According to DFT-PBE, RbKBr₂ [#123] has an elastic constant C44 of 3.05 GPa, a Poisson's ratio (Hill average) of 0.306, a longitudinal speed of sound in a polycrystal of 2.635 km/s, a transverse speed of sound in a polycrystal of 1.392 km/s and an elastic Debye temperature of 141.7 K.
At the PBE+D3(BJ) level, PtAsBr [#156] shows an elastic constant C44 of 16.46 GPa.
According to MACE-MPA-0 (machine-learned potential), TiRuO₄ [#109] has an elastic constant C44 of 85.99 GPa, a Poisson's ratio (Hill average) of 0.346, a longitudinal speed of sound in a polycrystal of 7.664 km/s, a transverse speed of sound in a polycrystal of 3.723 km/s and an elastic Debye temperature of 562.6 K.
At the PET-OMAD-S (machine-learned potential) level, Al₂NP [#156] shows an elastic constant C44 of 35.25 GPa.
According to PET-OMat-S (machine-learned potential), NaBiSSe [#160] has an elastic constant C44 of 20.16 GPa, a Poisson's ratio (Hill average) of 0.253, a longitudinal speed of sound in a polycrystal of 3.505 km/s, a transverse speed of sound in a polycrystal of 2.016 km/s and an elastic Debye temperature of 225.0 K.
At the MACE-MPA-0 (machine-learned potential) level, Mn₃Zn₂Al [#123] shows an elastic constant C44 of 112.3 GPa.
At the PET-MAD-S 1.6 (machine-learned potential) level, Ti₃W₂Si₃ [#193] shows an elastic constant C44 of 79.48 GPa, a highest zone-centre vibration of the computed cell of 453.6 cm⁻¹, a Poisson's ratio (Hill average) of 0.262, a longitudinal speed of sound in a polycrystal of 6.257 km/s, a transverse speed of sound in a polycrystal of 3.553 km/s and an elastic Debye temperature of 475.8 K.
At the MACE-MPA-0+D3(BJ) (machine-learned potential) level, SnZnSe₂ [#160] shows an elastic constant C44 of 5.79 GPa and a Poisson's ratio (Hill average) of 0.321.
According to DFT-PBE, SrCaPBr [#123] (remark: doubtful) has an elastic constant C44 of 17.17 GPa, a Poisson's ratio (Hill average) of 0.248, a longitudinal speed of sound in a polycrystal of 4.625 km/s, a transverse speed of sound in a polycrystal of 2.679 km/s and an elastic Debye temperature of 289.1 K.
At the PET-OMAD-S (machine-learned potential) level, Cd₈S₄TeSe₃ [#156] shows an elastic constant C44 of 12.95 GPa, a highest zone-centre vibration of the computed cell of 270.3 cm⁻¹, an energy of mixing from Cd2SSe and Cd2STe in the P3m1 structure of 1.505 meV/atom, a Poisson's ratio (Hill average) of 0.371, a longitudinal speed of sound in a polycrystal of 3.698 km/s and a transverse speed of sound in a polycrystal of 1.676 km/s.
At the PET-OMAD-S (machine-learned potential) level, Cd₄Hg₄TeS₃Se₄ [#160] shows an elastic constant C44 of 11.21 GPa, a highest zone-centre vibration of the computed cell of 259.1 cm⁻¹ and an energy of mixing from CdHgSSe and CdHgTeSe in the R3m structure of 6.638 meV/atom.
According to Stillinger-Weber (force field), Zn3SSeTe [P3m1] has an elastic constant C44 of 29.62 GPa.